Relaxed structures from a DFT study of an extra O atom in amorphous VN; begun with parallel moments

They can include metastable forms, forms that only their symmetry keeps from distorting, and reference structures, such as a clean host or a free molecule. Many lattices were held, and may come from another functional. Learned potentials proposed many of the starting structures, and made any amorphous part.

A cell of the glass with one added O atom (60 N, 1 O and 60 V atoms), relaxed in PBEsol:
121
Lattice="10.5491 0.0914 -0.1548 0.0894 10.2756 0.0892 -0.153 0.0883 10.5277" pbc="T T T"
N 5.878 0.134 0.185
N 7.068 2.925 0.247
V 8.328 4.45 0.158
V 0.52 5.867 0.396
V 9.707 8.386 0.357
V 9.972 0.911 0.454
N 6.814 5.829 0.519
N 4.417 3.342 0.598
V 3.012 1.95 0.808
V 5.141 6.781 0.802
N 3.105 10.294 0.827
N 2.142 6.808 1.133
V 3.01 5.082 1.167
V 7.47 0.364 1.316
N 1.1 1.952 1.349
N 4.719 8.487 1.307
N 0.371 9.469 1.507
V 10.167 3.336 1.592
N 9.976 6.96 1.611
V 8 6.783 1.682
V 4.735 0.062 1.787
N 1.098 4.563 1.79
N 8.173 8.845 1.797
N 8.702 4.661 2.02
N 8.918 1.49 2.126
V 7.346 2.967 2.125
V 1.175 7.781 2.304
V 1.78 0.272 2.385
N 4.286 5.997 2.406
N 6.095 1.415 2.51
V 4.727 2.877 2.56
N 3.318 1.484 2.816
V 1.941 3.057 2.918
V 10.375 5.611 2.855
V 9.651 9.993 2.905
V 4.134 7.952 3.013
N 6.241 4.04 3.239
N 2.555 8.867 3.201
N 7.133 6.746 3.346
N 5.516 9.36 3.467
V 7.307 8.657 3.572
N 0.208 2.957 3.746
V 8.018 5.019 3.743
N 1.304 6.551 3.698
V 8.987 2.399 3.87
V 2.966 5.615 3.936
V 5.633 5.758 3.892
N 0.655 0.142 4.045
N 3.469 3.723 4.048
V 5.692 0.788 4.392
N 9.464 6.135 4.637
N 8.871 9.238 4.551
N 4.256 6.897 4.688
V 3.392 1.903 4.846
N 7.518 1.483 4.964
V 6.522 3.21 5.009
V 2.373 9.546 4.95
V 0.717 1.684 5.122
N 8.446 3.753 5.137
V 5.069 8.635 5.249
V 0.673 6.359 5.489
N 4.087 10.296 5.455
N 6.924 8.171 5.56
V 10.452 9.649 5.582
N 5.92 4.955 5.835
N 2.363 5.359 5.778
V 8.691 7.596 5.819
N 1.34 8.117 5.823
N 4.958 2.374 5.943
V 4.087 4.311 5.935
V 7.488 10.026 6.055
V 3.068 7.221 6.194
N 2.139 1.967 6.329
V 9.04 5.14 6.326
V 8.813 2.201 6.383
N 10.294 0.989 6.559
V 6.184 6.679 6.616
N 4.704 7.914 7
N 9.757 8.67 7.146
V 5.963 1.416 7.344
N 0.119 5.39 7.288
N 7.988 6.39 7.376
V 4.08 9.717 7.433
N 7.878 0.963 7.523
V 3.541 2.237 7.496
V 6.827 4.347 7.549
O 6.16 9.778 7.53
V 1.969 5.254 7.642
N 8.637 3.632 7.686
V 1.377 0.765 7.836
N 3.571 4.107 7.75
V 1.217 8.426 7.781
N 2.545 6.947 8.059
V 9.659 7.068 8.288
N 5.84 5.721 8.433
V 9.37 10.191 8.428
N 6.061 2.994 8.543
N 4.486 0.892 8.568
V 10.047 4.54 8.712
V 4.527 7.08 8.664
N 2.6 9.474 8.75
N 2.38 2.112 9.081
V 7.877 2.323 9.115
V 7.263 6.82 9.311
N 8.443 8.52 9.266
V 6.88 9.693 9.337
N 0.195 0.768 9.384
V 3.097 3.861 9.563
N 1.279 4.513 9.582
N 0.54 7.865 9.695
N 5.778 8.105 9.682
N 9.165 5.901 9.754
V 2.446 7.422 9.923
N 8.171 0.6 10.014
V 5.284 1.986 10.006
V 0.839 2.551 10.001
V 5.675 4.569 9.994
V 4.234 9.432 10.043
N 3.873 5.809 10.13
N 9.47 3.09 10.198
V 1.462 9.746 10.357

A cell of the glass after its guest was taken out (60 N and 60 V atoms), relaxed in PBEsol:
120
Lattice="10.5491 0.0914 -0.1548 0.0894 10.2756 0.0892 -0.153 0.0883 10.5277" pbc="T T T"
N 5.871 0.198 0.223
N 7.046 2.939 0.248
V 8.337 4.459 0.161
V 9.744 8.357 0.306
V 0.518 5.85 0.399
V 9.974 0.916 0.455
N 6.831 5.87 0.489
N 4.413 3.335 0.607
V 3.012 1.936 0.813
V 5.149 6.779 0.822
N 3.115 10.282 0.836
N 2.142 6.788 1.113
V 3.016 5.074 1.173
V 7.465 0.341 1.312
N 4.748 8.486 1.303
N 1.099 1.948 1.356
N 0.36 9.46 1.513
V 10.157 3.33 1.589
N 9.979 6.955 1.607
V 8.007 6.794 1.689
V 4.736 0.063 1.814
N 1.097 4.554 1.795
N 8.171 8.838 1.791
N 8.703 4.645 2.029
V 7.354 2.95 2.126
N 8.907 1.476 2.151
V 1.179 7.766 2.294
V 1.775 0.254 2.373
N 4.286 6.01 2.41
N 6.093 1.415 2.533
V 4.714 2.875 2.566
N 3.304 1.484 2.831
V 1.926 3.056 2.924
V 10.373 5.611 2.856
V 9.66 9.994 2.913
V 4.157 7.959 3.025
N 6.249 4.033 3.225
N 2.563 8.854 3.184
N 7.157 6.743 3.368
V 7.3 8.652 3.549
N 5.523 9.366 3.482
N 1.313 6.537 3.693
N 0.199 2.945 3.764
V 8.031 5.006 3.759
V 9 2.394 3.908
V 5.648 5.748 3.875
N 0.644 0.154 4.044
N 3.453 3.739 4.034
V 2.999 5.648 3.956
V 5.655 0.808 4.404
N 8.858 9.23 4.541
N 9.481 6.114 4.646
N 4.338 6.931 4.723
V 3.326 1.917 4.853
V 2.332 9.529 4.927
N 7.473 1.452 4.993
V 6.511 3.209 4.997
V 0.697 1.673 5.165
N 8.421 3.728 5.173
V 5.068 8.713 5.301
N 4.007 10.336 5.408
V 0.699 6.353 5.489
N 6.911 8.181 5.601
V 10.43 9.666 5.591
N 5.904 4.947 5.818
N 2.398 5.376 5.786
V 8.694 7.57 5.799
N 1.334 8.108 5.834
N 4.924 2.376 5.894
V 4.08 4.294 5.945
V 7.557 9.97 5.973
V 3.1 7.238 6.212
V 9.063 5.109 6.334
N 2.119 2.017 6.375
V 8.698 2.105 6.416
N 10.252 0.991 6.615
V 6.136 6.685 6.594
N 4.738 8.047 7.053
N 9.747 8.668 7.139
V 6.013 1.557 7.297
N 0.135 5.394 7.295
N 7.974 6.359 7.342
V 3.893 9.756 7.346
V 3.582 2.189 7.512
V 6.836 4.357 7.516
N 7.682 0.648 7.585
V 1.988 5.243 7.639
N 8.645 3.59 7.695
N 3.589 4.084 7.747
V 1.384 0.775 7.848
V 1.21 8.415 7.786
N 2.564 6.942 8.063
V 9.636 7.079 8.275
N 5.833 5.732 8.406
N 4.763 0.616 8.484
N 6.059 3.041 8.547
V 9.375 10.185 8.454
V 10.045 4.537 8.712
V 4.552 7.09 8.652
N 2.57 9.48 8.766
N 2.499 2.046 9.143
V 7.858 2.351 9.126
V 7.253 6.866 9.285
N 8.425 8.55 9.279
V 6.817 9.929 9.255
N 0.215 0.779 9.4
N 5.799 8.209 9.547
V 3.117 3.856 9.551
N 1.287 4.494 9.561
N 9.162 5.906 9.746
N 0.54 7.849 9.691
V 2.467 7.44 9.917
N 8.178 0.648 10.037
V 5.262 2.007 9.957
V 0.884 2.556 10.007
V 5.674 4.586 9.979
V 4.265 9.467 10.034
N 3.881 5.82 10.142
N 9.495 3.094 10.203
V 1.459 9.74 10.381

A cell of the glass (60 N and 60 V atoms), relaxed in PBEsol:
120
Lattice="10.6644 -0.0212 -0.0589 -0.0182 10.2856 -0.1176 -0.0572 -0.114 10.6895" pbc="T T T"
N 4.507 0.866 0.005
V 9.075 4.032 -0.046
N 1.545 7.311 -0.039
V 0.05 8.502 0.135
V 1.053 4.279 0.309
N 1.63 2.472 0.475
N 0.199 0.171 0.723
V 8.59 0.553 0.695
N 7.232 4.097 0.651
V 3.667 5.065 0.729
N 9.433 7.163 0.835
V 4.024 9.451 0.939
N 6.758 1.046 1.099
V 5.455 6.936 1.064
V 7.735 8.248 1.056
N 5.848 8.824 1.216
V 10.574 2.098 1.381
V 8.031 5.811 1.369
N 10.104 4.123 1.534
N 4.101 3.313 1.564
N 2.023 5.345 1.554
V 4.915 1.571 1.754
V 5.807 4.269 1.906
V 1.785 7.234 1.872
N 3.101 0.695 2.041
V 2.353 2.444 2.246
V 1.271 10.109 2.256
N 8.987 1.297 2.393
N 4.545 5.974 2.385
N 2.862 8.685 2.431
V 9.889 7.869 2.575
V 0.668 4.839 2.818
N 8.09 8.645 2.937
V 7.214 1.55 3.028
N 7.222 5.235 2.972
V 6.209 9.197 3.02
N 0.836 1.626 3.168
N 0.63 6.75 3.314
N 5.546 0.664 3.48
V 3.736 10.183 3.559
N 2.136 3.795 3.743
V 3.554 5.101 3.747
N 10.566 9.37 3.671
V 9.922 0.863 3.843
V 4.04 7.676 3.754
V 7.436 6.904 3.869
N 5.852 7.886 4.333
N 10.283 4.3 4.356
V 6.612 4.371 4.461
N 7.386 2.683 4.639
N 3.455 1.413 4.747
V 0.668 2.807 4.711
N 4.78 3.886 4.668
V 10.131 6.15 4.743
V 8.736 9.107 4.658
V 5.384 2.026 4.829
N 3.065 8.932 4.999
V 1.1 8.534 5.069
N 3.628 6.375 5.215
N 8.724 7.346 5.307
N 9.689 1.844 5.501
V 3.092 3.141 5.468
V 8.882 3.682 5.479
N 6.663 5.844 5.649
V 7.92 1.143 5.813
N 0.682 6.987 6.029
V 2.676 0.353 6.112
V 4.84 5.149 6.209
V 6.956 7.718 6.241
N 7.58 9.605 6.242
N 0.798 9.948 6.199
N 1.643 2.274 6.323
N 5.984 1.546 6.515
N 9.254 5.254 6.46
V 3.75 7.846 6.487
V 2.229 5.707 6.556
V 0.213 1.333 6.968
V 9.511 7.003 7.084
N 3.566 4.002 7.166
N 4.026 0.11 7.335
N 5.399 8.203 7.253
V 5.971 10.109 7.326
N 8.331 3.299 7.441
N 0.884 4.801 7.4
V 7.478 5.212 7.371
V 4.299 2.119 7.616
N 2.621 6.985 7.927
V 6.723 2.51 7.971
V 9.934 4.262 8.025
V 0.549 9.166 7.985
N 5.634 5.462 8.079
N 7.781 7.269 8.054
V 1.941 3.388 8.17
V 8.23 9.42 8.34
N 9.971 0.152 8.454
N 0.164 2.501 8.639
V 3.745 5.454 8.613
V 8.995 1.767 8.705
N 10.314 7.669 8.803
N 7.065 0.773 8.882
N 2.758 1.786 8.862
V 5.874 7.269 8.932
V 0.93 6.203 8.962
V 3.52 0.08 9.202
N 5.38 2.953 9.215
N 1.851 9.504 9.261
V 8.842 6.571 9.643
V 3.024 7.809 9.643
N 2.574 4.375 9.74
N 4.665 8.773 9.675
V 0.936 1.035 9.759
N 10.239 5.083 9.777
V 6.065 4.876 9.915
V 3.84 2.693 10.242
N 4.476 6.27 10.202
N 8.157 9.153 10.217
V 6.139 9.923 10.21
V 6.857 2.294 10.48
N 7.01 6.598 10.545
N 8.92 2.044 10.568

A cell of the glass with one added O atom (60 N, 1 O and 60 V atoms), relaxed in PBEsol:
121
Lattice="10.6644 -0.0212 -0.0589 -0.0182 10.2856 -0.1176 -0.0572 -0.114 10.6895" pbc="T T T"
N 7.101 6.691 -0.007
N 1.683 7.055 -0.002
N 4.445 0.919 0.074
V 1.11 4.383 0.411
N 1.665 2.575 0.57
N 7.265 4.142 0.596
N 0.146 0.298 0.688
V 3.673 5.15 0.719
V 8.633 0.625 0.816
N 9.503 7.236 0.76
V 4.016 9.467 0.922
V 5.421 7.077 1
V 7.744 8.219 1.013
N 6.746 1.112 1.185
V 10.531 2.245 1.365
V 8.245 5.726 1.435
N 5.872 8.931 1.362
N 10.064 4.339 1.522
V 4.837 1.575 1.817
N 4.08 3.389 1.795
V 5.825 4.324 1.83
N 2.157 5.315 1.807
V 1.977 7.278 1.887
N 3.005 0.595 2.105
V 1.111 10.247 2.155
N 4.721 5.988 2.328
N 8.941 1.799 2.395
V 2.336 2.422 2.391
V 10.101 7.805 2.458
N 3.315 8.437 2.465
V 0.629 4.952 2.901
N 7.301 5.146 2.943
N 8.23 8.258 2.855
V 7.22 1.484 3.085
N 0.744 1.679 3.167
V 6.514 9.172 3.195
N 5.486 0.593 3.495
V 3.572 4.916 3.468
N 0.803 6.84 3.477
N 0.023 9.428 3.566
V 3.778 10.059 3.562
V 9.765 0.908 3.796
N 2.021 3.836 3.892
V 4.218 7.451 3.862
V 7.569 6.741 3.96
N 7.904 0.077 4.234
V 6.494 4.284 4.37
N 10.247 4.375 4.429
N 6.008 7.857 4.442
V 9.055 8.916 4.438
N 3.344 1.385 4.614
N 7.284 2.659 4.716
V 0.561 2.8 4.726
N 4.702 3.784 4.664
V 1.237 8.361 4.848
V 5.278 1.915 4.914
V 10.106 6.245 4.851
N 3.212 8.831 5.044
N 3.457 6.187 5.111
V 3.033 3.075 5.415
N 9.618 1.9 5.477
V 8.799 3.752 5.484
N 8.637 7.453 5.492
N 6.666 5.674 5.663
V 7.903 1.142 5.825
V 2.629 0.3 6.026
N 0.791 9.865 6.05
V 4.806 5.139 6.161
N 0.605 7.153 6.185
N 1.567 2.225 6.321
V 6.812 7.472 6.312
N 9.213 5.281 6.507
V 2.146 5.739 6.547
V 3.81 7.661 6.484
N 5.885 1.513 6.613
O 7.395 9.656 6.664
V 0.129 1.208 6.878
N 3.462 3.991 7.119
V 9.494 6.991 7.236
N 5.363 8.256 7.26
N 3.847 0.163 7.381
N 8.272 3.274 7.431
N 0.84 4.785 7.395
V 7.475 5.174 7.48
V 5.712 10.179 7.578
V 4.189 2.129 7.699
V 0.495 9.134 7.832
N 2.616 6.963 7.947
V 6.618 2.535 8.038
V 9.893 4.228 8.026
N 5.607 5.434 8.041
N 7.764 7.287 8.134
V 1.846 3.362 8.216
N 9.978 0.138 8.415
V 8.172 9.559 8.437
V 3.744 5.425 8.544
N 0.12 2.488 8.61
V 8.965 1.783 8.682
V 5.897 7.255 8.903
N 10.388 7.632 8.853
N 7.005 0.861 8.983
N 2.692 1.799 8.966
V 0.996 6.101 8.998
V 3.452 0.073 9.303
N 5.28 2.977 9.287
N 1.728 9.409 9.329
V 0.901 1.025 9.718
N 2.521 4.46 9.735
V 8.869 6.551 9.695
V 3.075 7.777 9.662
N 4.7 8.803 9.7
N 10.277 5.056 9.762
V 6.054 4.889 9.895
N 4.509 6.271 10.145
N 8.102 9.234 10.294
V 6.13 9.99 10.34
V 3.714 2.745 10.38
V 6.833 2.318 10.528
V 0.494 8.441 10.524
N 8.9 2.057 10.558
V 9.025 3.931 10.582

A cell of the glass after its guest was taken out (60 N and 60 V atoms), relaxed in PBEsol:
120
Lattice="10.6644 -0.0212 -0.0589 -0.0182 10.2856 -0.1176 -0.0572 -0.114 10.6895" pbc="T T T"
V 9.075 4.031 -0.065
N 7.083 6.687 -0.096
N 4.471 0.866 -0.016
N 1.634 7.087 0.006
V 1.072 4.361 0.368
N 1.596 2.534 0.478
N 7.235 4.104 0.625
N 0.172 0.219 0.744
V 8.579 0.558 0.696
V 3.67 5.071 0.74
N 9.475 7.256 0.811
V 3.985 9.459 0.926
V 5.443 6.965 1.04
N 6.739 1.057 1.09
V 7.717 8.223 1.058
N 5.82 8.842 1.254
V 10.553 2.141 1.374
V 8.111 5.796 1.4
N 10.065 4.219 1.538
N 4.1 3.316 1.567
V 4.897 1.576 1.737
N 2.13 5.302 1.755
V 5.828 4.266 1.9
V 1.836 7.243 1.906
N 3.089 0.71 2.045
V 2.324 2.453 2.244
V 1.272 10.128 2.242
N 8.965 1.344 2.387
N 4.614 5.97 2.371
V 9.922 7.865 2.526
N 2.911 8.69 2.468
V 0.642 4.854 2.862
N 8.116 8.634 2.917
V 7.195 1.593 3.012
N 7.238 5.236 2.966
V 6.246 9.217 3.044
N 0.822 1.633 3.166
N 0.66 6.787 3.359
N 5.543 0.68 3.467
N 10.565 9.38 3.611
V 3.748 10.193 3.558
V 3.487 5.107 3.658
V 9.902 0.875 3.824
N 2.107 3.762 3.787
V 4.064 7.664 3.786
V 7.483 6.896 3.885
N 5.884 7.902 4.349
N 10.279 4.322 4.395
V 6.593 4.379 4.446
N 7.367 2.698 4.645
N 4.75 3.9 4.626
V 8.759 9.099 4.641
V 0.637 2.797 4.728
N 3.46 1.396 4.792
V 5.368 2.04 4.824
V 10.132 6.18 4.766
V 1.129 8.507 4.993
N 3.102 8.924 5.004
N 3.612 6.364 5.207
N 8.742 7.372 5.358
N 9.66 1.849 5.487
V 3.081 3.142 5.453
V 8.863 3.696 5.487
N 6.664 5.84 5.647
V 7.899 1.14 5.799
V 2.656 0.304 6.115
N 0.681 7.05 6.069
N 0.771 9.958 6.079
V 4.827 5.144 6.187
V 6.959 7.722 6.227
N 7.571 9.604 6.224
N 1.618 2.276 6.33
N 5.958 1.542 6.508
N 9.246 5.259 6.475
V 3.744 7.846 6.513
V 2.221 5.715 6.554
V 0.185 1.306 6.943
N 3.543 3.987 7.15
V 9.533 6.984 7.152
N 5.399 8.195 7.254
V 5.957 10.101 7.314
N 4.003 0.103 7.38
N 8.311 3.305 7.448
N 0.874 4.787 7.372
V 7.474 5.23 7.387
V 4.267 2.1 7.625
N 2.627 6.975 7.945
V 0.553 9.162 7.867
V 6.701 2.502 7.963
V 9.937 4.236 8.021
N 5.632 5.446 8.056
N 7.799 7.271 8.081
V 1.901 3.365 8.179
V 8.198 9.402 8.341
N 9.969 0.116 8.401
N 0.144 2.489 8.643
V 3.749 5.428 8.587
V 8.978 1.741 8.682
N 10.401 7.644 8.798
N 7.045 0.768 8.877
N 2.722 1.771 8.884
V 5.898 7.246 8.92
V 0.992 6.111 8.984
V 3.438 0.033 9.224
N 5.355 2.942 9.208
N 1.737 9.425 9.388
N 2.542 4.413 9.743
V 8.892 6.609 9.692
V 3.053 7.74 9.691
N 4.656 8.764 9.687
V 0.906 1.022 9.758
N 10.237 5.078 9.774
V 6.06 4.879 9.904
V 3.81 2.704 10.239
N 4.497 6.249 10.181
N 8.079 9.162 10.227
V 6.11 9.924 10.22
N 8.922 2.037 10.549
V 6.85 2.291 10.462
V 0.43 8.506 10.55

A cell of the glass after its guest was taken out (60 N and 60 V atoms), relaxed in PBEsol:
120
Lattice="10.6644 -0.0212 -0.0589 -0.0182 10.2856 -0.1176 -0.0572 -0.114 10.6895" pbc="T T T"
N 7.096 6.704 -0.006
N 1.7 7.077 -0.016
N 4.437 0.948 0.098
V 1.099 4.388 0.387
N 1.65 2.58 0.536
N 7.267 4.13 0.568
N 0.152 0.309 0.686
V 3.666 5.167 0.713
N 9.5 7.224 0.768
V 8.625 0.667 0.895
V 4.01 9.487 0.922
V 5.417 7.09 1.008
V 7.753 8.209 1.046
N 6.747 1.161 1.225
V 10.52 2.278 1.371
V 8.261 5.705 1.414
N 5.871 8.936 1.396
N 10.049 4.35 1.491
V 4.839 1.588 1.835
N 4.075 3.393 1.766
V 5.821 4.33 1.796
N 2.141 5.324 1.79
V 1.965 7.296 1.877
N 3.01 0.622 2.125
V 1.115 10.255 2.15
V 2.321 2.445 2.337
N 4.716 5.989 2.327
N 8.939 1.864 2.438
V 10.091 7.796 2.465
N 3.321 8.439 2.452
V 0.618 4.964 2.874
N 7.299 5.142 2.905
N 8.241 8.292 2.883
V 7.227 1.493 3.134
N 0.752 1.679 3.157
V 6.529 9.18 3.233
N 5.494 0.604 3.515
V 3.584 4.921 3.493
N 0.807 6.853 3.479
N 0.001 9.428 3.543
V 3.781 10.069 3.568
V 9.763 0.913 3.804
N 2.041 3.833 3.879
V 7.62 6.717 3.937
V 4.226 7.463 3.867
N 7.9 0.108 4.344
V 6.439 4.299 4.313
N 10.267 4.396 4.411
N 6.031 7.795 4.415
V 9.051 8.934 4.483
N 3.401 1.357 4.697
N 7.257 2.712 4.717
V 0.577 2.804 4.707
N 4.681 3.762 4.675
V 10.127 6.259 4.855
V 1.216 8.393 4.872
V 5.312 1.91 4.984
N 3.176 8.84 5.015
N 3.493 6.215 5.152
N 9.63 1.967 5.433
V 8.801 3.809 5.444
V 3.027 3.061 5.45
N 8.637 7.453 5.501
N 6.694 5.596 5.656
V 7.891 1.303 5.836
V 2.554 0.311 6.033
N 0.692 9.873 5.992
V 4.81 5.104 6.171
N 0.62 7.164 6.199
N 1.537 2.208 6.314
V 6.827 7.39 6.28
N 9.23 5.28 6.517
V 3.787 7.755 6.5
N 5.928 1.245 6.63
V 2.174 5.743 6.568
V 0.062 1.2 6.862
N 3.486 3.978 7.135
V 9.495 6.994 7.241
N 5.437 8.242 7.184
N 3.769 0.082 7.348
N 8.253 3.217 7.367
N 0.848 4.784 7.383
V 7.497 5.14 7.5
V 4.205 2.051 7.653
V 0.483 9.117 7.796
V 5.606 10.045 7.822
V 6.609 2.434 7.993
V 9.907 4.18 8.003
N 5.626 5.45 8.042
N 2.623 6.982 7.951
N 7.771 7.377 8.131
V 1.887 3.373 8.185
N 9.926 0.09 8.382
V 8.193 9.386 8.543
N 0.111 2.457 8.584
V 3.751 5.44 8.55
V 8.927 1.736 8.66
V 5.891 7.281 8.904
N 10.376 7.645 8.862
N 7.032 0.765 8.983
N 2.704 1.81 8.95
V 0.998 6.114 8.993
V 3.444 0.097 9.318
N 5.305 2.946 9.251
N 1.711 9.427 9.301
N 4.748 8.865 9.612
V 0.887 1.03 9.708
N 2.53 4.464 9.732
N 10.273 5.057 9.73
V 8.862 6.562 9.694
V 3.079 7.809 9.654
V 6.05 4.897 9.887
N 4.503 6.309 10.144
V 3.754 2.76 10.352
N 8.115 9.295 10.387
V 6.152 10.005 10.41
N 8.913 2.041 10.546
V 6.852 2.307 10.494
V 9.011 3.92 10.529
V 0.512 8.479 10.511

A cell of the glass after its guest was taken out (60 N and 60 V atoms), relaxed in PBEsol:
120
Lattice="10.6644 -0.0212 -0.0589 -0.0182 10.2856 -0.1176 -0.0572 -0.114 10.6895" pbc="T T T"
N 4.5 0.867 0.003
V 9.081 4.034 -0.044
N 1.56 7.258 -0.036
V 0.098 8.501 0.119
V 1.062 4.299 0.327
N 1.622 2.486 0.475
N 7.234 4.099 0.647
N 0.194 0.177 0.727
V 8.586 0.556 0.693
V 3.673 5.071 0.729
N 9.446 7.181 0.824
V 4.021 9.449 0.938
N 6.754 1.05 1.096
V 5.46 6.942 1.055
V 7.736 8.248 1.055
N 5.849 8.828 1.218
V 10.572 2.102 1.381
V 8.045 5.814 1.37
N 10.102 4.136 1.537
N 4.099 3.314 1.565
N 2.061 5.332 1.611
V 4.911 1.574 1.752
V 5.81 4.272 1.904
V 1.789 7.238 1.871
N 3.1 0.695 2.042
V 2.347 2.439 2.247
V 1.27 10.105 2.255
N 8.982 1.299 2.392
N 4.566 5.977 2.379
N 2.866 8.684 2.436
V 9.896 7.871 2.566
V 0.67 4.836 2.829
N 8.095 8.649 2.932
V 7.211 1.559 3.025
N 7.23 5.235 2.971
V 6.213 9.208 3.019
N 0.833 1.624 3.168
N 0.629 6.75 3.315
N 5.544 0.671 3.48
V 3.736 10.186 3.562
V 3.534 5.102 3.719
N 10.566 9.371 3.666
V 9.917 0.862 3.842
N 2.13 3.78 3.753
V 4.041 7.677 3.755
V 7.438 6.908 3.864
N 5.855 7.889 4.325
N 10.284 4.296 4.365
V 6.613 4.374 4.457
N 7.384 2.685 4.642
N 4.774 3.894 4.647
V 0.663 2.797 4.717
V 10.129 6.148 4.741
V 8.739 9.103 4.655
N 3.458 1.408 4.763
V 5.382 2.035 4.827
N 3.068 8.93 5
V 1.099 8.533 5.069
N 3.619 6.37 5.203
N 8.723 7.344 5.308
N 9.685 1.837 5.505
V 3.092 3.143 5.464
V 8.88 3.679 5.483
N 6.661 5.844 5.647
V 7.914 1.141 5.812
N 0.681 6.986 6.027
V 2.673 0.343 6.118
V 4.835 5.148 6.199
V 6.954 7.719 6.238
N 7.578 9.604 6.235
N 0.795 9.945 6.198
N 1.644 2.273 6.327
N 5.978 1.545 6.514
N 9.252 5.253 6.46
V 3.75 7.837 6.484
V 2.224 5.707 6.552
V 0.214 1.331 6.97
V 9.515 7.001 7.083
N 3.563 4 7.162
N 5.397 8.204 7.25
N 4.025 0.114 7.345
V 5.969 10.109 7.322
N 8.327 3.303 7.445
N 0.882 4.798 7.399
V 7.477 5.218 7.371
V 4.295 2.12 7.619
N 2.621 6.984 7.926
V 6.72 2.51 7.968
V 9.932 4.261 8.026
V 0.555 9.168 7.989
N 5.633 5.459 8.072
N 7.782 7.269 8.052
V 1.941 3.389 8.175
V 8.226 9.417 8.339
N 9.968 0.149 8.452
N 0.162 2.5 8.637
V 3.747 5.452 8.605
V 8.993 1.765 8.702
N 10.322 7.667 8.799
N 7.06 0.773 8.88
N 2.751 1.786 8.866
V 5.88 7.265 8.927
V 0.936 6.194 8.962
V 3.505 0.075 9.209
N 5.377 2.954 9.214
N 1.836 9.491 9.301
V 8.848 6.576 9.643
V 3.029 7.8 9.649
N 2.57 4.384 9.744
N 4.664 8.773 9.674
V 0.928 1.035 9.763
N 10.241 5.08 9.776
V 6.063 4.877 9.913
V 3.835 2.698 10.243
N 4.481 6.269 10.196
N 8.14 9.159 10.215
V 6.133 9.927 10.211
V 6.857 2.295 10.478
N 7.016 6.597 10.545
N 8.922 2.045 10.566

A cell of the glass with one added O atom (60 N, 1 O and 60 V atoms), relaxed in PBEsol:
121
Lattice="10.6644 -0.0212 -0.0589 -0.0182 10.2856 -0.1176 -0.0572 -0.114 10.6895" pbc="T T T"
V 0.501 8.608 -0.056
N 7.138 6.711 -0.026
N 1.653 7.053 -0.045
N 4.493 0.884 0.054
V 1.116 4.399 0.37
N 1.667 2.58 0.514
N 7.298 4.144 0.587
V 3.692 5.157 0.696
N 0.179 0.277 0.755
V 8.672 0.603 0.775
N 9.535 7.284 0.802
V 5.447 7.094 0.952
V 4.016 9.475 0.972
V 7.76 8.226 1.098
N 6.785 1.099 1.15
V 10.564 2.223 1.368
V 8.253 5.745 1.435
N 5.884 8.933 1.428
N 10.071 4.329 1.493
V 4.871 1.609 1.784
N 4.099 3.414 1.766
V 5.836 4.356 1.799
N 2.164 5.302 1.777
V 1.914 7.262 1.829
N 3.081 0.69 2.097
V 1.238 10.142 2.239
V 2.329 2.459 2.316
N 4.699 6.058 2.297
N 8.978 1.788 2.361
V 10.094 7.833 2.532
N 2.997 8.626 2.533
V 0.631 4.917 2.867
N 7.282 5.176 2.934
V 7.26 1.547 3.034
N 8.245 8.265 2.974
N 0.798 1.622 3.164
V 6.516 9.21 3.252
N 5.511 0.646 3.44
V 3.58 4.915 3.418
N 0.83 6.774 3.487
V 3.783 10.136 3.592
N -0.027 9.413 3.711
V 9.793 0.861 3.773
V 4.082 7.5 3.797
N 2.054 3.807 3.86
V 7.426 6.79 3.941
N 7.898 0.141 4.125
V 6.529 4.316 4.376
N 10.256 4.305 4.384
N 5.875 7.89 4.435
N 4.729 3.81 4.632
V 1.253 8.261 4.65
N 3.436 1.363 4.741
V 0.611 2.747 4.707
N 7.363 2.708 4.675
V 8.9 8.999 4.737
V 5.358 1.958 4.857
V 10.175 6.162 4.852
N 3.499 6.22 5.096
N 3.205 8.864 5.085
V 3.065 3.085 5.412
N 8.682 7.243 5.362
N 9.679 1.838 5.501
V 8.864 3.686 5.494
N 6.652 5.725 5.663
V 7.936 1.096 5.796
V 2.747 0.299 6.149
V 4.825 5.131 6.142
N 0.647 7.173 6.125
O 0.945 9.847 6.177
N 1.619 2.206 6.308
V 6.896 7.631 6.26
N 5.985 1.544 6.544
N 9.267 5.244 6.504
V 2.206 5.753 6.541
V 3.875 7.693 6.469
N 7.657 9.545 6.45
V 0.195 1.237 6.94
N 3.526 3.969 7.11
V 9.53 7.002 7.152
N 5.417 8.261 7.311
N 4.046 0.16 7.427
N 0.9 4.806 7.398
V 7.497 5.195 7.432
V 5.997 10.141 7.39
N 8.332 3.282 7.462
V 4.284 2.134 7.684
N 2.658 7.002 7.925
V 6.713 2.503 8.016
V 9.957 4.223 8.023
N 5.637 5.434 8.028
V 0.62 9.154 7.957
N 7.812 7.246 8.103
V 1.939 3.38 8.216
V 8.282 9.464 8.396
N 10.048 0.132 8.465
V 3.769 5.43 8.53
N 0.187 2.474 8.584
V 9.025 1.754 8.69
N 10.379 7.71 8.831
N 7.076 0.779 8.942
N 2.762 1.792 8.938
V 0.963 6.188 8.938
V 5.943 7.227 8.903
V 3.498 0.056 9.28
N 5.37 2.947 9.264
N 1.792 9.442 9.465
N 2.609 4.401 9.742
N 10.29 5.101 9.741
V 8.912 6.622 9.704
V 3.109 7.746 9.687
V 0.952 1.036 9.773
N 4.73 8.743 9.793
V 6.091 4.883 9.886
N 4.538 6.247 10.117
V 3.808 2.741 10.332
N 8.105 9.193 10.306
V 6.16 9.948 10.341
N 8.947 2.064 10.55
V 6.882 2.315 10.52
V 9.053 3.943 10.559
